First-principles data

According to DFT (r2SCAN), TiW8Si in Cmmm has a net moment of 0.00 μB/atom.
According to r2SCAN+rVV10, PdNb7S16 in Pmma (remark: the magnetic order is undecided) has a net moment of 0.00 μB/atom.
According to DFT (r2SCAN), KBC6H2 in C2/m has a net moment of 0.00 μB/atom.
According to DFT (PBEsol), La2Ta2O7Cl2 in P42/m has a net moment of 0.00 μB/atom.